Computed values

## LiCuAs (P4/nmm), no spin
r2SCAN+rVV10 results
heat of formation: -0.43 eV per atom

## CsTc₃Te₃ (P6₃/m, No. 176)
r2SCAN+rVV10 results
heat of formation: -0.44 eV per atom

## thallous chloride (Pnma, No. 62)
r2SCAN+rVV10 results
heat of formation: -1.20 eV per atom
measured: TlCl (cubic, Pm-3m): formation enthalpy = -1.056 eV/atom

## K₅Mn₆Sb₄As₂ (I4/mmm, No. 139)
DFT (PBE) results
heat of formation: -0.24 eV per atom

## AgBe2BSe4 (I-42m)
HSEsol results
heat of formation: -0.53 eV per atom

## BaZr(BO3)2 (R-3c)
DFT (PBE) results
heat of formation: -2.94 eV per atom

## TaW₃SiP (C2, No. 5)
r2SCAN meta-GGA results
heat of formation: -0.23 eV per atom

## CaTa2O6 (Pnma)
r2SCAN meta-GGA results
heat of formation: -3.29 eV per atom